Simulation summary

| Compound | Symmetry | Functional | Remark | Result |
|---|---|---|---|---|
| Ga12PdDy4 | Im-3m, #229 | r2SCAN | - | electrons per atom (filled shells, Ga 4p) 2.0; band centre from the Fermi level (filled shells, Ga 4p) -3.48 eV |
| ZnIr2Rh9 | P4/mmm, #123 | r2SCAN | - | nearest neighbours (Rh–Ir) 2.66 Å; nearest neighbours (Rh–Rh) 2.68 Å; nearest neighbours (Rh–Zn) 2.69 Å |
| Co2Ni3Se8 | C2/m, #12 | HSE06 | - | calculated band gap 0.00 eV |
| Ga2PtNi3Sc2 | P3m1, #156 | r2SCAN | - | colour CIELAB (L*) 76; colour CIELAB (a*) 5; colour CIELAB (b*) 5; colour CIELAB (C*) 7 |
| Zn2La8Si | C2/m, #12 | r2SCAN | - | permittivity at 633 nm (ε1) -9.9; permittivity at 633 nm (ε2) 24 |
| D1a Ni4W | - | r2SCAN | - | reflectance (450 nm) 65 %; reflectance (550 nm) 63 %; reflectance (633 nm) 59 %; reflectance (650 nm) 59 % |
| BeZnI4 | I222, #23 | r²SCAN+rVV10 | - | quadrupole coupling size (Be) 0.064 MHz; highest NQR line (Be) 0.032 MHz; field gradient Vzz (I) -37.4 ×10²¹ V/m²; field gradient's asymmetry (I) 0.13; quadrupole coupling size (I) 621 MHz; highest NQR line (I) 186 MHz |
| OsLi2CsBr8 | P-1, #2 | r²SCAN+rVV10 | - | mean Bader charge (Cs) 0.86 e; mean Bader charge (Li) 0.89 e; mean Bader charge (Os) 1.26 e; mean Bader charge (Br) -0.49 e |
| AgRb2BrCl6 | I4/mmm, #139 | r²SCAN+rVV10 | - | energy above hull 74 meV/atom; cohesive energy 2.56 eV/atom; density 3.28 g/cm³ |
| BiK3F6 | P2_1/c, #14 | r2SCAN | - | calculated least direct gap with spin-orbit coupling 4.60 eV |
| C11H13BrO | P2_1, #4 | HSE06 | - | calculated band gap 4.88 eV |
| Hf2RuRh | Pmma | r2SCAN | - | formation energy -0.86 eV/atom |
| MoSrO2N | P4/mmm, #123 | r2SCAN | - | nearest neighbours (Mo–N) 1.97 Å; nearest neighbours (Mo–O) 1.99 Å; nearest neighbours (Sr–O) 2.80 Å |
| Sc4SeS3 | Cmmm | r2SCAN | - | mean Bader basin volume (Sc) 10.9 Å³; mean Bader basin volume (Se) 28.3 Å³; mean Bader basin volume (S) 24.9 Å³ |
| CuSe2O5 | P21/c | HSE06 | - | calculated band gap 3.93 eV |
| Ti5IrPd4 | P4/mmm | r2SCAN | - | magnetic moment 0.00 μB/atom |
| Li2CN2 | I4/mmm | r²SCAN shifted to the HSE06 gap | - | refractive index at long wavelengths 1.68; electronic permittivity 2.84; refractive index at 589 nm 1.71; birefringence at long wavelengths 0.533; birefringence at 589 nm 0.571; Abbe number 38 |
| ScAu2O4 | C2/c, #15 | r2SCAN | - | field gradient Vzz (Sc) 2.39 ×10²¹ V/m²; field gradient's asymmetry (Sc) 0.76; quadrupole coupling size (Sc) 12.7 MHz; highest NQR line (Sc) 2.56 MHz |
| Mn3GeC | Pm-3m, #221 | r2SCAN | - | mean Bader basin volume (Mn) 11.0 Å³; mean Bader basin volume (Ge) 20.3 Å³; mean Bader basin volume (C) 10.5 Å³ |
| K3ErCl6 | P21/c | r²SCAN+rVV10 | - | bulk modulus 20 GPa |
| Ca6P3F | Cmc2_1, #36 | r²SCAN+rVV10 | - | mean Bader charge (Ca) 1.35 e; mean Bader charge (P) -2.38 e; mean Bader charge (F) -0.95 e |
| Cu3Al | P4/mmm | r2SCAN | metallic, and in good metals electrons carry most of the heat | electronic thermal conductivity by Wiedemann Franz at 300 K 180 W/(m K); bulk over shear modulus 3.42; longitudinal sound speed 5.31 km/s; transverse sound speed 2.43 km/s; mean sound speed 2.74 km/s; Debye temperature 356 K; minimum lattice thermal conductivity 1.1 W/(m K) |
| VInRbBr6 | P-31c, #163 | r²SCAN+U+rVV10 | - | band centre from the valence band top (filled shells, V 3d) -0.76 eV; electrons per atom (filled shells, Br 4p) 5.5; band centre from the valence band top (filled shells, Br 4p) -2.74 eV |
| V3CSb | Cmcm, #63 | r2SCAN | - | states at the Fermi level 0.61 per eV per atom |
| CdMnBr4 | R-3m | HSE06 | - | calculated band gap 3.91 eV |
| PuY2Na3Se6 | C2/m, #12 | r²SCAN+rVV10 shifted to the HSE06 gap | - | refractive index at 589 nm (nearly perpendicular to the ab plane) 2.24; refractive index at 589 nm (at 36° from a) 2.42; refractive index at 589 nm (at 36° from b) 2.42 |
| BiLaTe | P4/nmm, #129 | r²SCAN+rVV10 | - | elastic constant (C11) 103 GPa; elastic constant (C12) 53.4 GPa; elastic constant (C13) 29.7 GPa; elastic constant (C33) 87.2 GPa; elastic constant (C44) 24.6 GPa; elastic constant (C66) 63.6 GPa |
| Zr2OsSi2 | P4/mbm | r2SCAN | - | resistivity times mean free path along worst axis 50.0 ×10⁻¹⁶ Ω m² |
| Cr2Ba2OSe2F2 | I4/mmm, #139 | r2SCAN | - | interband ε2 (0.5 eV) 0.02; interband ε2 (0.75 eV) 0.05; interband ε2 (1 eV) 0.04; interband ε2 (1.25 eV) 0.06; interband ε2 (1.5 eV) 0.18; interband ε2 (2 eV) 1.2 |
| NiCuS2 | I-42d, #122 | r2SCAN | - | permittivity at 633 nm (ε1) -7.8; permittivity at 633 nm (ε2) 4.7 |
| holmium hexaboride | Pm-3m, #221 | r2SCAN | - | wavelength (dip in reflectance) 610 nm; reflectance (dip in reflectance) 4 % |
| Gd2Mn3Sb4S12 | P-1 | r2SCAN | - | mean spins with what they induce (Gd) 7 μB |